First-principles data

DFT-HSE06 gives ZnBe₃Te₄ in I4̄2m a volume per atom of 24 Å³/atom.

r2SCAN+rVV10 predicts that the (10-17) surface of BiCd2AlO6 in R3 has a surface energy per unit area of 1.2 J/m².